According to HSE06, a Hf–Mg defect pair (Hf(Zr)–Mg(Zr)) in m-zirconia (charge -1, spin 1/2, about C1 symmetry, nucleus: Zr with 7 O at 2.05 to 2.26 Å, 4.73 Å from the atom with the most spin) (remark: this charge is never the stable one; the isotropic part lacks core polarization) has an axial ⁹¹Zr hyperfine coupling b (A∥ = a + 2b) of -0.78 MHz.
At the HSE06 level, a N–Y defect pair (N(O)–Y(Zr)) in ordered Hf₀.₅Zr₀.₅O₂ [Pc] (polar orthorhombic phase, Hf and Zr in alternate (001) planes, charge +3, spin 1/2, on the O site with 1 Hf and 2 Zr at a mean 2.11 Å, about C1 symmetry, nucleus: Zr with 7 O at 2.07 to 2.36 Å, 3.2 Å from the atom with the most spin) (remark: the isotropic part lacks core polarization) shows an axial ⁹¹Zr hyperfine coupling b (A∥ = a + 2b) of -2.93 MHz.